{"compound": "CsSbO2", "space_group": "C2/c", "method": "DFT (r2SCAN)", "ρ_calc [g/cm³]": 4.94, "decomposition energy (negative if stable) [meV atom⁻¹]": -37, "E_coh per atom [eV per atom]": 3.86}
{"compound": "Y5Ge6", "space_group": "Cmmm", "method": "DFT (r2SCAN)", "magnetic moment [μB per atom]": 0.0}